rev-vdW-DF2 predicts that NbBSe (R$\bar{3}$m, #166) has a DOS within ~0.2 eV of E$_{F}$ of 0.237 states/eV per atom.
HSE06 gives MoCo (Pmma, #51) a DOS within ~0.2 eV of E$_{F}$ of 0.637 states/eV per atom and an average Fermi velocity of 5.361 10⁵ m/s.
AM05 gives Sn$_{3}$Si$_{4}$C$_{3}$ (R3m, #160) ((0001) biaxial strain, ε = +3%) (remark: doubtful) a DOS within ~0.2 eV of E$_{F}$ of 0.135 states/eV per atom.
r2SCAN gives LaW$_{2}$Si$_{2}$C (P4/mmm, #123) a DOS within ~0.2 eV of E$_{F}$ of 0.366 states/eV per atom, a ħω_p (directional average) of 4.044 eV, an ω$_{p}$ (basal plane) of 4.315 eV, a c-axis Drude plasma frequency of 3.441 eV, a ρ × λ (directional average) of 16.27 10⁻¹⁶ Ω m² and a ρλ figure of merit for basal-plane transport of 14.76 10⁻¹⁶ Ω m².
r²SCAN-L predicts that NbRuRhAl (I-4m2) has a DOS within ~0.2 eV of E$_{F}$ of 0.394 states/eV per atom and an average Fermi velocity of 4.951 10⁵ m/s.
MS1 gives MgScSe2 (P4/mmm) a DOS within ~0.2 eV of E$_{F}$ of 0.398 states/eV per atom and an average Fermi velocity of 6.039 10⁵ m/s.
BEEF-vdW predicts that Pt$_{3}$P$_{2}$ (P$\bar{4}$m2, #115) has a DOS within ~0.2 eV of E$_{F}$ of 0.675 states/eV per atom.
PBEsol gives TiS (P$\bar{6}$2m, #189) a DOS within ~0.2 eV of E$_{F}$ of 0.584 states/eV per atom.
HSE06 predicts that IrPt$_{3}$ (Cmmm, #65) has a DOS within ~0.2 eV of E$_{F}$ of 1.020 states/eV per atom and an average Fermi velocity of 4.352 10⁵ m/s.
mBEEF gives A15 Nb3Si (Pm-3n) (+3% biaxial strain in the (001) plane, other dimensions held) a DOS within ~0.2 eV of E$_{F}$ of 1.273 states/eV per atom, an elastic strain energy of 35.03 meV per atom and a mean biaxial stress (tension positive) of 11.16 GPa.
r²SCAN+D3(BJ)-ATM predicts that VNbMoP$_{3}$ (R3, #146) (+1.6% (0001) biaxial strain, out-of-plane dimension fixed) has a DOS within ~0.2 eV of E$_{F}$ of 0.495 states/eV per atom, an elastic strain energy of 8.927 meV per atom and a mean biaxial stress (tension positive) of 6.056 GPa.
LDA gives BaNiCu (P$\bar{6}$m2, #187) (keeping the BaNiZn lattice) a DOS within ~0.2 eV of E$_{F}$ of 0.660 states/eV per atom, an average Fermi velocity of 3.708 10⁵ m/s and a highest spin magnetic moment among all atomic sites of 0.000 Bohr magnetons.
HISS predicts that TiMoGe (Pmm2) (on the lattice of TiNbGe) has a DOS within ~0.2 eV of E$_{F}$ of 0.360 states/eV per atom.
HSE06 predicts that Ga$_{3}$AlAs$_{3}$N (R3m, #160) has a DOS within ~0.2 eV of E$_{F}$ of 0.042 states/eV per atom.
PBEsol predicts that Ti$_{3}$Mo$_{3}$Ge$_{2}$Si (P$\bar{6}$2m, #189) (+1% [0001] uniaxial strain) has a DOS within ~0.2 eV of E$_{F}$ of 0.867 states/eV per atom, an elastic strain energy of 0.996 meV per atom and a uniaxial normal stress (compression negative) of 2.012 GPa.
HSE06 predicts that Si$_{5}$C (P3m1, #156) (+1.6% (0001) biaxial strain, out-of-plane dimension fixed) has a DOS within ~0.2 eV of E$_{F}$ of 0.015 states/eV per atom, an elastic strain energy of 6.734 meV per atom and a mean biaxial stress (tension positive) of 3.915 GPa.
HSE06 predicts that CaLa$_{2}$Zn (P4/mmm, #123) (+1.6% (100) biaxial strain, out-of-plane dimension fixed) has a DOS within ~0.2 eV of E$_{F}$ of 0.683 states/eV per atom, an average Fermi velocity of 2.987 10⁵ m/s, an elastic strain energy of 3.629 meV per atom and a mean biaxial stress (tension positive) of 0.955 GPa.
LDA gives CoPt$_{2}$Al$_{4}$ (R$\bar{3}$m, #166) a DOS within ~0.2 eV of E$_{F}$ of 0.192 states/eV per atom.
WC gives Nb$_{2}$Ti$_{2}$GeSi (P4mm, #99) a DOS within ~0.2 eV of E$_{F}$ of 0.661 states/eV per atom.
r2SCAN gives AuPd5As (P4/mmm) a DOS within ~0.2 eV of E$_{F}$ of 0.438 states/eV per atom.
HSE06 gives TaMo2Pt (P42/mmc) a DOS within ~0.2 eV of E$_{F}$ of 0.896 states/eV per atom.
SCAN gives Sn (C2/m, #12) a DOS within ~0.2 eV of E$_{F}$ of 0.070 states/eV per atom.
MS-PBEl predicts that SrLaZnIn (F$\bar{4}$3m, #216) has a DOS within ~0.2 eV of E$_{F}$ of 0.602 states/eV per atom and an average Fermi velocity of 3.664 10⁵ m/s.
r2SCAN predicts that MgZn$_{5}$ (P$\bar{6}$2m, #189) (remark: doubtful) has a DOS within ~0.2 eV of E$_{F}$ of 0.280 states/eV per atom.